Compound; Space group; Case; Theory; Remark; Result
Ge3Si; Pmma; -; PBEsol; -; theoretical band-gap energy 0.22 eV
Ba2OsBiO6; R-3; P = 3 GPa; PBEsol; not the ground state; highest spin moment of any atom 1.489 μB
TaPd3; P63/mmc; -; PBEsol+DMFT; -; "maximum long-time d-shell magnetic moment in the paramagnetic phase 0.015 μB; maximum short-time (τ = 0) d-shell moment 0.772 μB; quasiparticle mass enhancement 1.014"
Cd3Zn3S4Te2; P3m1; -; HSE06; -; theoretical band-gap energy 1.31 eV
LuCuO2; P63/mmc; -1% biaxial strain in the (10-10) plane; r2SCAN+D3(BJ)-ATM; without LO-TO splitting; highest Γ-point phonon frequency 769 cm⁻¹
YCo2P2; I4/mmm; -; vdW-DF-cx; -; magnetic moment per atom 0.26 Bohr magnetons per atom
RbBaP; F-43m; -; SCAN0; -; theoretical band-gap energy 2.35 eV
SrTiNiAs2; I-4m2; -; SCAN; -; density of electronic states g(E) within roughly 0.2 eV on either side of the Fermi level 0.184 states/eV per atom
La2Pd2O5; P42/m; -; r2SCAN; -; E_form -2.40 eV per atom
ReNi8; I4/mmm; -; MACE-MPA-0 (machine-learned potential); -; bulk modulus B 230 GPa
cubic dititanium carbide; -; -; HSEsol; -; density of electronic states g(E) within roughly 0.4 eV on either side of the Fermi level 0.346 states/eV per atom
CoNiPd; Imm2; -; HSE06; -; "density of electronic states g(E) within roughly 0.2 eV on either side of the Fermi level 0.316 states/eV per atom; spin polarisation near the Fermi level -29.52 %; highest spin moment of any atom 2.377 μB"
NbIrCo; P63/mmc; +2.4% uniaxial deformation along [11-20]; r2SCAN; without LO-TO splitting; highest Γ-point phonon frequency 248 cm⁻¹
BaHSBr; P63mc; -; PET-OMAD-S (machine-learned potential); -; mean atomic volume 28.6 Å³ per atom
CsVAs2; Fd-3m; -; LDA; -; mean atomic volume 34.6 Å³ per atom
Ti2WAl; P4/mmm; -; r2SCAN; -; mean atomic volume 16.1 Å³ per atom
Ni2RhAl; P4/mmm; -; r2SCAN-L; -; "density of electronic states g(E) within roughly 0.2 eV on either side of the Fermi level 0.868 states/eV per atom; average vF 3.231 10⁵ m/s; spin polarisation near the Fermi level -11.63 %; highest spin moment of any atom 0.406 μB"
K2SnHfSe4; P2/m; shear strain of +3.38% between the [100] and [010] directions; HISS+SOC; -; theoretical band-gap energy 0.73 eV
Ba2H3Cl; P-3m1; -; PBEsol; -; electron band mass 0.53 mₑ
Mo2PtRh; P4/mmm; -; r2SCAN; -; "density of electronic states g(E) within roughly 0.2 eV on either side of the Fermi level 0.650 states/eV per atom; average vF 4.979 10⁵ m/s; ħω_p (directional average) 6.621 eV; ħω_p,ab 7.111 eV; Drude plasma energy ħω_p along the c axis 5.513 eV; ρ0λ averaged over transport directions 7.790 10⁻¹⁶ Ω m²"
Ti4Ru4C3N; I4mm; -; PBEsol; -; E_form -0.72 eV per atom
LiSc2BiO6; R3; -; r2SCAN+D3(BJ); -; "average high-frequency dielectric constant 4.538; n∞ (orientational average) 2.130; ne − no -0.069"
Ir2CuZn; P4mm; -; PBEsol; without LO-TO splitting; highest Γ-point phonon frequency 229 cm⁻¹
ZnHgSi2O6; R3; -; r2SCAN; -; directional harmonic mean hole mass ⟨1/mh*⟩⁻¹ 1.677 mₑ
InAlN2; P3m1; +1% uniaxial strain along [0001]; PET-MAD-S 1.6 (machine-learned potential); -; "elastic strain energy 1.270 meV per atom; uniaxial normal stress (compression negative) 3.131 GPa"
Cs2KCo3Se6; C2/m; (100) biaxial strain, ε = -1.2%; AM05; -; theoretical direct gap Eg,dir 0.567 eV
HfPtNiZn; F-43m; -; PBEsol; -; lowest zone-center optical phonon frequency (negative if imaginary) 110.8 cm⁻¹
PbGe; Imm2; at the lattice parameters of SnGe; r2SCAN; -; "nearest-neighbor distance averaged over all atoms 2.528 angstrom; mean distance between the lead site and the 4 closest atoms 2.741 angstrom"
MgSr2Al7; P-4m2; -; LDA; -; mean atomic volume 21.8 Å³ per atom
ZrSnS3Te; P3m1; -; HSE06; -; theoretical band-gap energy 0.00 eV
lanthanum disulfide; P21/c; at the lattice parameters of LaSe2; r2SCANh; -; theoretical direct gap Eg,dir 2.328 eV
Mg3HgS4; P-43m; -; PET-OMAD-S (machine-learned potential); -; "longitudinal acoustic velocity (polycrystalline average) 4.680 km s⁻¹; S-wave velocity of the polycrystalline material 2.141 km s⁻¹; elastic Debye temperature θD 252.1 K"